Calculated properties

Bi3Ba (space group Pm-3m, #221), (311) surface, 9.1 Å film
functional: DFT-PBEsol
remark: doubtful
density of states within about 0.2 eV of the Fermi level: 0.416 states/eV per atom

MoW2Ge3Si3 (space group I4mm, #107), (110) surface, 4.6 Å film
functional: DFT-HSE06
density of states within about 0.2 eV of the Fermi level: 0.515 states/eV per atom

Co2Ir (space group P-6m2, #187), (11-20) surface, 6.5 Å film
functional: HISS
remark: not the ground state
density of states within about 0.2 eV of the Fermi level: 0.193 states/eV per atom

PdTi5 (space group Cmmm, #65), (100) surface, 6.6 Å film
functional: DFT-PBEsol
density of states within about 0.2 eV of the Fermi level: 1.714 states/eV per atom

VTiC (space group I-4m2, #119), (100) surface, 8.2 Å film
functional: rMS-RPBEl
density of states within about 0.2 eV of the Fermi level: 0.656 states/eV per atom

GaScY, (100) surface slab, about 8 Å thick (on the ordered crystal's own axes), with In for the outermost Ga
functional: DFT-PBEsol
density of states within about 0.2 eV of the Fermi level: 1.587 states/eV per atom

SbSe2 (space group R-3m, #166)
functional: r2SCAN+D3(BJ)
density of states within about 0.2 eV of the Fermi level: 0.618 states/eV per atom

CoRu4Hf5 (space group P4/mmm, #123), (101) surface, 12.5 Å film
functional: DFT-HSE06
density of states within about 0.2 eV of the Fermi level: 0.226 states/eV per atom

AgPt2Mo (space group P4/mmm, #123), (110) surface, 3.9 Å film
functional: DFT-HSE06
remark: doubtful
density of states within about 0.2 eV of the Fermi level: 0.652 states/eV per atom

V2TaN (space group C2/m, #12), (001) surface, 5.6 Å film
functional: DFT-r2SCAN
density of states within about 0.2 eV of the Fermi level: 0.674 states/eV per atom
spin polarisation near the Fermi level: -17.03 %
largest spin moment on one atom: 2.280 μB

CuAu2 (space group Pnma, #62), (100) surface, 8.3 Å film
functional: WC
density of states within about 0.2 eV of the Fermi level: 0.326 states/eV per atom

Ir2TiCaGe (space group I-4m2, #119), (100) surface, 8.1 Å film
functional: DFT-HSE06
density of states within about 0.2 eV of the Fermi level: 0.513 states/eV per atom